DFT results

## intermediate minimum on the potential energy surface for the gas-phase ligand exchange TaF5 + Al(C2H5)3 → Ta(C2H5)F4 + Al(C2H5)2F, singlet, with both the old and the new bonds
ωB97M-V//ωB97X-D3(BJ) results
remark: not checked against measurements
enthalpy change from the free reactants at 298 K: -113.6 kJ mol⁻¹

## the reaction CH3CN* → CH3C* + N* on Al/Ni-terminated NiAl(110)
rev-vdW-DF2 results
breaking C-N bond distance at the TS: 2.02 Å
imaginary frequency of the transition state (magnitude, rigid slab): 342 cm⁻¹
net charge on the adsorbate at the saddle point (Bader partitioning): -2.27 e
zero-point energy correction to the forward activation energy: -0.06 eV

## P21/c Hf0.5Zr0.5O2 with 6.25% of the cations replaced by Ge, clamped to the polar phase's (111) plane at -2% biaxial strain, in its own lowest orientation, one quasi-random Hf15Zr15Ge2O64 cell
r²SCAN+rVV10 results
remark: not checked against measurements; the monoclinic phase is strongly distorted
short lattice constant of the pseudocubic cell: 5.032 Å
bpc (apc ≤ bpc ≤ cpc): 5.136 Å
longest cell edge in the pseudocubic setting: 5.346 Å

## orthorhombic Pca2₁ ZrO2, (111) film at -3% biaxial strain
r²SCAN+rVV10 results
mean BEC of Zr: 5.38 e
mean BEC of O: -2.69 e

## GaPdLi2 (space group #216), averaged over orientations, single crystal with fully diffuse surfaces
r²SCAN + spin-orbit coupling + a Boltzmann size-effect model results
remark: not checked against measurements; its bulk resistivity comes from a calculation that missed its lab check
electrical resistivity at T = 295 K for a square cross-section interconnect line with 5 nm width: 24.7 μΩ cm
electrical resistivity at T = 295 K for a square cross-section interconnect line with 10 nm width: 16.6 μΩ cm
electrical resistivity at T = 295 K for a square cross-section interconnect line with 20 nm width: 12.5 μΩ cm
electrical resistivity at T = 295 K for a square cross-section interconnect line with 50 nm width: 10.1 μΩ cm

## SiON wet-etch step in which HF2⁻ cleaves the Si-O bond of the model cluster Si(NHSiH3)(OSiH3)(OH)-OSiH3 in water, 3 further explicit waters, etchant at 1 mol/L, associative path
LC-ωPBE-D3(BJ)/SMD//B3LYP-D4 results
remark: this method missed its lab check
Gibbs energy change ΔG for forming the prereaction complex from the separated reactants at 25 °C: 21.1 kJ mol⁻¹
free energy of the Si–F bond-forming transition state TS1 relative to the isolated reactants at 25 °C: 50.0 kJ mol⁻¹
free energy of intermediate 1 (adduct) at 25 °C with respect to the separated reactants: 39.4 kJ mol⁻¹
Gibbs energy ΔG of the 2nd intermediate (addition complex) relative to the infinitely separated reactants at 25 °C: 37.6 kJ mol⁻¹
Gibbs free energy change from the isolated reactants to transition state 3 (silicon–oxygen bond scission) at 25 °C: 50.4 kJ mol⁻¹
Gibbs energy ΔG of the post-reactive complex relative to the reactants at infinite separation (25 °C): 22.3 kJ mol⁻¹

## O-site F dopant in amorphous InGaZnO (In/Ga/Zn = 1/2/1), at an O site originally bonded to Ga at 1.88 Å, Zn at 2.03 Å, Zn at 2.12 Å, In at 2.32 Å, Fermi level at the conduction band minimum, against ½F2 and ½O2
DFT-HSE06 results
remark: a learned potential made the glass; not checked against measurements; one site in one model; includes a lasting rearrangement of the glass
E_f (q = +1): -0.59 eV
E_f (q = -1): 0.37 eV

## Al(N(CH3)2)F2 on the Al-terminated Al3Ti(110) surface
RPBE//rev-vdW-DF2 results
remark: the same calculation in rev-vdW-DF2 missed its lab check
adsorption energy E_ads (negative = bound): -1.52 eV
formation energy w.r.t. Al(s) + CH4(g) + NH3(g) + HF(g) + H2(g): -1.92 eV

## (114)[1-10] symmetric tilt GB of C11b WSi2 with an interstitial H solute, one solute atom per 0.82 nm²
DFT-PBEsol results
remark: not checked against measurements
minimum segregation energy over all sites, referenced to an interstitial site in bulk WSi2 (negative = attractive): -1.04 eV

## zb-Al0.67Sc0.33N:Ge with Ge on 18.8% of cation sites and compensating cation vacancies on 6.25%, stress-free, one quasi-random Al20Sc16Ge9N48 cell
r²SCAN+rVV10 results
effective CN of N: 3.5
mean interatomic distance from N to its bonded neighbors: 1.934 Å

## β-Si3N4(0001) with 6.0 × 10¹⁴ F/cm² and 6.0 × 10¹⁴ NH/cm², after taking up 4.0 × 10¹⁴ HF/cm², 1.50 nm² cell
r²SCAN+rVV10 results
remark: a rebuilt layer, which a real surface needn't reach
broken backbonds per supercell: 6

## Al(CH3)2(a) → Al(CH3)(a) + CH3(a) at the Al-terminated Al3Ta(110) surface
harmonic transition-state theory on optB88-vdW//rev-vdW-DF2 results
remark: the same calculation in rev-vdW-DF2 missed its lab check on barriers; no saddle was found on the path
log10 kf(200 °C) in s⁻¹: 11.0
log10 kf(300 °C) in s⁻¹: 11.7
log10 kf(400 °C) in s⁻¹: 12.1
common logarithm of the rate constant of the back reaction in s⁻¹ per site, at 300 °C and unit coverages: 13.1

## amorphous InGaZnO4 of low density (4.75 g/cm³), O atom (bonded to 2 In and 2 Zn at 1.98 to 2.20 Å), defect-free, quenched sample 2
DFT-r2SCAN results
remark: such values missed their lab check; a learned potential made the glass
C_Q (e²qQ/h) of ¹⁷O: -2.47 MHz
ηQ: 0.45

## bare NiSi(010) surface, indexed in Pnma with b as the shortest axis, HfCl4 adsorbed on a full inhibitor layer of butanethiol (bound by BuSH → C4H9S* + H*; 4.4 per nm²), less one molecule per cell,, 1.13 nm² cell, gas at 10 Pa
transition-state theory on optB88-vdW//r²SCAN+rVV10 results
remark: not checked against measurements; the reference layer relaxed to a lower form; the slab has a lower form; with estimated vibrations
log10 θeq of the intact molecule at 250 °C, neglecting reactions: -1.5

## wurtzite Al0.67Sc0.33N with 16.7% La on the cation sublattice, (0001) film at 0% biaxial strain, one quasi-random Al24Sc16La8N48 cell
DFT-PBEsol results
remark: not checked against measurements
ε11^S (static, ⊥ c): 14.28
static dielectric constant parallel to c at constant strain, ε∥^S: 17.82

## Ag4SrSb2 (space group #166), r2SCAN structure
DFT-r2SCAN results
Fermi velocity averaged over the Fermi surface: 6.33 ×10⁵ m/s

## boron nitride (space group #216), tungsten dopant on a boron site, charge +1, 2 unpaired electrons, no free-carrier scattering, 1e20 defects/cm³
r²SCAN + T-matrix and Boltzmann transport results
remark: this method missed its lab check on dopants that give free carriers; the defect's scattering is probably a little low; leaves out scattering by the defect's spin or reorientation
phonon heat conductivity at a temperature of 200 K: 296 W/m-K
phonon heat conductivity at a temperature of 400 K: 270 W/m-K
phonon heat conductivity at a temperature of 600 K: 239 W/m-K

## hcp Cd (space group P63/mmc), r2SCAN structure
DFT-HSE06 results
Fermi velocity averaged over the Fermi surface: 17.2 ×10⁵ m/s

## gaseous SiF3Cl, name: chlorotrifluorosilane
CCSD(T)//ωB97X-D3(BJ) results
remark: not checked against measurements
E(neutral) − E(anion) at the anion's equilibrium geometry: 2.60 eV

## aqueous [IrCl2(H2O)4]⁺ ion, octahedral, singlet
ωB97M-V/SMD//B3LYP-D4 with no outer waters results
IAO charge on Ir: 1.20 e
average net charge per Cl ligand from IAO population analysis: -0.58 e
mean IAO fragment charge per aquo ligand: 0.24 e
maximum hydrogen IAO charge: 0.452 e

## the gas-phase dissociative ionization e⁻ + AlF2 → AlF + F⁺ + 2 e⁻
B2GP-PLYP-D3(BJ)//ωB97X-D3(BJ) results
remark: not checked against measurements
thermochemical onset at 0 K: 21.92 eV

## H-covered Si(001)-2×1, reaction SiHCl(g) + H* → SiH2Cl* (insertion in a surface bond) at a surface Ge atom next to Ge, 2.36 nm² cell
transition-state theory on RPBE//r²SCAN+rVV10 results
remark: not checked against measurements; a lower path may exist
log10 of the rate in s⁻¹ per unoccupied site for gas-phase reactant at 1 Torr crossing the barrier at 400 °C: 2.4
log10 of the rate in s⁻¹ per unoccupied site for gas-phase reactant at 1 Torr crossing the barrier at 600 °C: 2.4
log10 of the rate in s⁻¹ per unoccupied site for gas-phase reactant at 1 Torr crossing the barrier at 800 °C: 2.5
log10 of the rate in s⁻¹ per unoccupied site for gas-phase reactant at 1 Torr crossing the barrier at 1000 °C: 2.5

## the gas-phase dissociative ionization e⁻ + Sc(SiMe3)Cl2 → ScCl2 + SiMe3⁺ + 2 e⁻
r²SCAN-D4//ωB97X-D3(BJ) results
remark: not checked against measurements
thermochemical onset at 0 K: 8.47 eV

## acac(ads) + HCOOH(ads) → Hacac(ads) + HCOO(ads) on Mo(110), Hacac: acetylacetone (enol), acac: acetylacetonate
RPBE//rev-vdW-DF2 results
remark: not checked against measurements
energy change of the surface reaction, each species adsorbed on its own: 0.20 eV

## a-SiO2 with 4.1 OH/nm², etch step (*O)3SiF + H(g) → (*O)2SiF• + *OH (H• breaking the Si-O back bond, from the O side), at a site where one Si atom starts bonded to F at 1.58, O at 1.60, O at 1.61, O at 1.63 Å, 1.45 nm² cell
ωB97M-V//r²SCAN+rVV10 results
remark: not checked against measurements; one patch of a glass that a learned potential made; one site of one small amorphous model; the reference surface relaxed to a lower form; the surface is metastable, as it has a lower form
E_ads of the reactant prior to reaction (more negative = stronger binding): 0.05 eV
product energy with respect to the separated reactants: -0.11 eV

## tantalum disilicide (space group #181), (10-11) slab, outer planes as cut: Si/TaSi/Ta/TaSi at depths of 0.0/0.5/1.1/1.7 Å
r²SCAN+rVV10//rev-vdW-DF2 results
remark: not checked against measurements
surface formation energy (at mid-range chemical potentials): 2.5 J m-2

## single gas-phase pair of neutral C and Os atoms, lowest electronic state found, head-on collision, by centre-of-mass energy
scalar-relativistic Hartree-Fock results
remark: not checked against measurements
apsis of the collision at 300 eV: 0.645 Å
apsis of the collision at 1000 eV: 0.443 Å
apsis of the collision at 3000 eV: 0.295 Å

## second intermediate in the aqueous cleavage of the Si-N bond of Si(OSiH3)2(OH)-NHSiH3 (a cluster model of silicon oxynitride) by OH⁻, 3 further explicit waters, etchant at 1 mol/L, associative path; at this point: adduct
ωB97M-V/SMD//B3LYP-D4 results
Si-N Wiberg bond order (bond to the leaving group): 0.36
intrinsic atomic orbital partial charge on the central silicon atom: 1.83 e
intrinsic atomic orbital (IAO) charge of the departing nitrogen: -0.93 e

## an isolated pair of neutral Be and Kr atoms, lowest electronic state found, head-on collision, by centre-of-mass energy
scalar-relativistic ωB97M-V results
remark: not checked against measurements
apsis of the collision at 1 eV: 2.243 Å
apsis of the collision at 3 eV: 1.763 Å
apsis of the collision at 10 eV: 1.375 Å
apsis of the collision at 30 eV: 1.085 Å
apsis of the collision at 100 eV: 0.773 Å
apsis of the collision at 300 eV: 0.532 Å

## amorphous In-Ga oxide (In:Ga = 1:5), O atom (bonded to 3 Ga; 2.88 Å from the defect) at interstitial H (charge -1; as H on metal; nearest metals Ga at 1.6 Å, Ga at 2.6 Å, Ga at 3.1 Å, Ga at 3.2 Å and Ga at 3.3 Å)
DFT-r2SCAN results
remark: not checked against measurements; a learned potential made the glass; usually not the lowest form at this charge; without the cell's charged background, about 0.2 eV higher per unit of positive charge; with the core hole its sign may differ
ΔEB(O 1s, initial state) with respect to the pristine-film O average: -0.18 eV
change in the atom's initial-state O 1s binding energy on introducing the defect: -0.02 eV

## AlMe2Cl adsorbed on aminated monoclinic HfO2(001), with 3.8 bridging NH2 and 3.8 bridging OH per nm², coverage 0.95 per nm², intact
rev-vdW-DF2//r²SCAN+rVV10 results
remark: not checked against measurements; counts from the monomer, though the vapour can be largely dimers; the surface is metastable, as it has a lower form
adsorption energy (negative if bound): -1.75 eV

## fluorinated wz-ZnO(10-10), 11.9 F nm⁻², reaction Zn(C2H5)2* → Zn vacancy + Zn(C2H5)2(g) at a top Zn atom (originally bonded to 4 F and 1 O), 1.34 nm² cell
RPBE//r²SCAN+rVV10 results
remark: not checked against measurements; a state may be metastable; the surface is metastable, as it has a lower form
energy cost of releasing the etch product from the surface into the gas phase: -0.01 eV